First-principles data

Rb2CuZnF6 [P4/mmm] was studied in hybrid DFT (HSE06), where its sizes of the largest moments within atomic spheres (Cu) equals 0.86 μB.